{"formula": "PdS", "sg": "P4_2/mmc", "case": "(101) surface, 9.1 Å thick", "xc": "HSE06", "EA [eV]": 4.9}